Calculations on C6H6N2O2Te [P-1, No. 2] with rVV10 yield a mean atomic volume of 11 A^3/atom.

With PET-OMat-S+D3(BJ) (machine-learned potential), we obtain for Sn2PtS6 (tin platinum sulfide) [C2/m, No. 12] (-1.5% biaxial (001) strain at constant perpendicular cell length) a strain energy per atom of 3.587 meV atom⁻¹ and an avg. in-plane stress (+ = tension) of -1.927 GPa.

With DFT-HSE06, we obtain for As2Ba3OZn [P4/mmm, No. 123] (0.5 GPa) a mean atomic volume of 33 A^3/atom.

Calculations on RbIrF6 (rubidium iridium fluoride) [R-3m, No. 166] with SevenNet-0 (machine-learned potential) yield a compression modulus of 15 GPa.

With DFT (LDA), we obtain for As3BiGaIn3 [Cm, No. 8] an enthalpy of formation of -0.1 eV per atom.

With HSE06+BSE, we obtain for SiCl3 [R-3] (-0.8% biaxial strain in the (0001) plane) an energy of the first bright exciton of 4.542 eV and a BSE refractive index at 589 nm of 1.741.

With DFT (LDA), we obtain for intermetallic Ba2ZnSn [Imm2, No. 44] a Fermi-surface average of v_F of 2.731 10⁵ m/s.

Calculations on AgCl2F4FrSn [C2, No. 5] ((001) plane strained biaxially by -0.8%) with r²SCAN+rVV10 yield an electron effective mass of 0.58 m₀.

Calculations on Na2LaRuO6 (sodium lanthanum ruthenium oxide) [Fm-3m, No. 225] with BEEF-vdW (remark: without LO-TO splitting) yield a highest phonon wavenumber at q = 0 (without LO–TO splitting) of 770 cm⁻¹.

Calculations on SrCu4P3 (strontium copper phosphide) [P4/mmm, No. 123] with DFT-r2SCAN yield an enthalpy of formation of -0.5 eV per atom.

With DFT-r2SCAN, we obtain for TiCoRhSi [Cmmm] (+2% biaxial strain in the (001) plane, other dimensions held) an average distance from each atom to its closest neighbor of 2.588 Å, a shortest Ti–X distance (X in the first shell) of 2.560 Å and a longest Ti bond length in the first coordination shell of 2.877 Å.

Calculations on CdBi2O6 (cadmium bismuth oxide) [P-31m, No. 162] with MACE-MPA-0 (machine-learned potential) yield a compression modulus of 89 GPa.

Calculations on CuGa2S4 (copper gallium sulfide) [P-3m1, No. 164] (using the CrGa2S4 cell parameters) with r²SCAN+rVV10 yield a compression modulus of 36 GPa.

Calculations on Rb2Hg3Ti2S8 (rubidium mercury titanium sulfide) [P-1, No. 2] with PET-MAD-S 1.6 (machine-learned potential) yield a compression modulus of 17 GPa.

With r²SCANh, we obtain for 4H-Ge [P63/mmc] a calculated minimum direct band gap of 0.708 eV and a median energy of optical transitions of 3.990 eV.

With r²SCAN-L, we obtain for Ta2NbMoSe8 (tantalum niobium molybdenum selenide) [Pmm2, No. 25] a density of states within about 0.4 eV of the Fermi energy of 0.590 states/eV per atom.

Calculations on As2BaGeO8 [C2/m, No. 12] ((001) plane strained biaxially by -0.8%) with vdW-DF yield a calculated energy gap of 3.1 eV.

Calculations on TiVCr2N4 (titanium vanadium chromium nitride) [Pmmm, No. 47] (4 GPa) with DFT-PBEsol (remark: doubtful) yield a mean atomic volume of 9 A^3/atom.

With PET-MAD-S 1.6 (machine-learned potential), we obtain for FeSi2 (iron silicide) [Cmce, No. 64] ((100) plane strained biaxially by -1.5%) a strain energy per atom of 7.058 meV atom⁻¹ and an avg. in-plane stress (+ = tension) of -6.864 GPa.

Calculations on Ba2Pd6GaAs (barium palladium gallium arsenide) [R-3m, No. 166] with DFT-PBEsol (remark: doubtful: the average over energy may be far from the value at the Fermi level itself, and can even change the other way) yield a density of states within about 0.2 eV of the Fermi energy of 0.325 states/eV per atom.

With DFT (LDA), we obtain for Ga5Te6 [C2/m] a mean atomic volume of 25 A^3/atom.

With BLYP, we obtain for orthorhombic InO4V (5 GPa) a calculated energy gap of 2.8 eV.

Calculations on Ge10PbSn5 [P3m1, No. 156] ((0001) plane strained biaxially by -1%) with DFT-r2SCAN yield a mean atomic volume of 27 A^3/atom.

With DFT-PBEsol, we obtain for Pu2O2S [P-3m1] (+2.4% uniaxial strain along [0001]) a mean transverse normal strain of -0.628 %.